Computed values

Calculations on WMoN2 (P-3m1) (-1.5% biaxial strain in the (0001) plane) with SevenNet-l3i5 (machine-learned potential) yield an energy relative to the unstrained cell of 8.846 meV/atom and a mean in-plane stress, positive in tension of -9.585 GPa.
Calculations on trigonal Mo3 N6 Ta1 W2 (No. 156) (+1.5% isotropic strain within the (11-20) plane) with GGA-PBEsol yield a lattice constant a of 2.972 Å, a lattice constant c of 18.99 Å, a density of 10.71 g/cm³, a mean distance to the nearest neighbour of 1.991 Å, a shortest distance from Mo to its first shell of neighbours of 1.967 Å and a longest distance from Mo to its first shell of neighbours of 2.066 Å.
With HSE, we obtain for orthorhombic As1 P1 Ru1 (No. 31) (-0.75% strain applied along the [001] axis) a calculated band gap of 1.12 eV. Experiment gives unstrained As1 P1 Ru1 (phase not stated) an optical gap of 0.8 eV (298 K, approximate, sintered powder, diffuse reflectance).
With GGA-PBE, we obtain for rhombohedral ordered K0.5Li0.5TaO3 (No. 146) (remark: doubtful: the result may have an error that comes from the set-up or the analysis) an electron effective mass of 0.70 m_e.
Calculations on cubic Ni1 P1 Sc1 (No. 216) with r²SCAN yield a Poisson's ratio (Hill average) of 0.266, a longitudinal speed of sound in a polycrystal of 7.021 km/s, a transverse speed of sound in a polycrystal of 3.965 km/s and an elastic Debye temperature of 531.5 K.
Calculations on trigonal S4 Sn1 Ti1 (No. 164) (constrained to the HfSnS4 lattice) with r2SCAN+rVV10 (remark: doubtful) yield an electron effective mass of 0.93 m_e.
With PET-OMat-S (machine-learned potential), we obtain for V2S5 (Cmmm) a lowest optical phonon at the zone centre (negative if imaginary) of -144.8 cm⁻¹.
Calculations on orthorhombic Fe2 Ni3 Pt3 (No. 25) (ε_biax = +2.4% in the (001) plane, all other strains zero) with SCAN yield a density of states within about 0.2 eV of the Fermi level of 0.510 states/eV per atom, a spin polarisation near the Fermi level of -44.52 % and a largest spin moment on one atom of 3.422 μB.